- (001) CrSbS<sub>3</sub> surface [Pnma], film thickness 6.3 Å: mBEEF magnetization M 0.6 Bohr magnetons per atom
- Ga<sub>4</sub>Pt<sub>4</sub>Ca<sub>3</sub> [I-42m], Hg substitutional on Ga (HgGa), site fraction 1/12: LDA density of states within about 0.4 eV of the Fermi energy 0.369 states/eV per atom
- Pd<sub>3</sub>Rh [Pm-3m], neutral interstitial C atom (C<sub>i</sub>), Pd-rich limit, 32-atom supercell: r2SCAN+SOC (remark: doubtful) ΔE<sub>f</sub> 0.4 eV
- Zn<sub>2</sub>Ag<sub>9</sub>Sr<sub>3</sub> [Immm]: r2SCAN formation energy from the elements -0.2 eV/atom
- (11-20) AgPdV<sub>2</sub>S<sub>4</sub> surface [P-3m1], film thickness 7.8 Å: PBEsol magnetization M 0.1 Bohr magnetons per atom
- (11-20) ordered YTe<sub>0.5</sub>Se<sub>0.5</sub> surface [P6<sub>3</sub>/mmc], film thickness 6.1 Å: r2SCAN density of states within about 0.2 eV of the Fermi energy 0.597 states/eV per atom
- NiFe<sub>3</sub>Mn [I4mm]: r2SCAN density of states within about 0.2 eV of the Fermi energy 0.736 states/eV per atom, spin polarisation near the Fermi level -60.58 %, maximum atom-resolved spin moment 3.349 μB
- (11-20) Sr<sub>2</sub>SbBr surface [R-3m], film thickness 9.5 Å: HSE12 E<sub>vac</sub> − E<sub>VBM</sub> 4.2 eV
- Co<sub>2</sub>Rh<sub>2</sub>Mo<sub>3</sub>Ta [Fmm2]: PBEsol bulk modulus K 277 GPa
- CdBiAsO5 [P-1]: r2SCAN formation energy from the elements -1.5 eV/atom
- (311) alpha-Ta surface, film thickness 5.4 Å: PBEsol surface energy 3.1 J/m^2; vs expt.: Ta (Im-3m): mean surface energy = 2.5 J/m² (solid-vapor, at the melting point)
- FeAl6Si2 [P-62m]: PBEsol+DMFT highest long-lived on-site d-electron moment in the paramagnetic (PM) phase 0.227 μB, largest instantaneous d-shell magnetic moment 1.610 μB, ratio of the quasiparticle effective mass to the band mass 1.167
- VSi<sub>2</sub>O<sub>6</sub> [C2/c]: r2SCAN shortest interatomic distance d<sub>min</sub> 1.605 angstrom
- HoTiGe [P4/nmm]: PBEsol formation energy from the elements -0.7 eV/atom
- Ge<sub>6</sub>SnSe<sub>8</sub>, nanosheet: PBEsol E<sub>vac</sub> − E<sub>VBM</sub> 5.4 eV
- (110) Ag<sub>2</sub>BaSiSe<sub>2</sub>Te<sub>2</sub> surface [Fmm2], film thickness 3.6 Å: r2SCAN E<sub>vac</sub> − E<sub>CBM</sub> 3.4 eV